First-principles data

formula	symmetry	case	functional	remark	result
MnPd3Co3Pt	P4mm	-	optB88-vdW	-	density of states within about 0.2 eV of the Fermi level 0.979 states/eV per atom; spin polarisation near the Fermi level -48.47 %; largest spin moment on one atom 3.451 μB
monoclinic Sr4Ni3PdIn4	Pm	+2% biaxial strain in the (010) plane	r2SCAN	-	density of states within about 0.4 eV of the Fermi level 0.595 states/eV per atom; mean in-plane stress, positive in tension 1.227 GPa
rhombohedral Fe2Rh2Pd3	R3m	-	HSE06	doubtful: it includes the strain energy of another functional's geometry	formation energy -0.18 eV/atom
L10 VPt	-	-	LDA	-	formation energy -0.58 eV/atom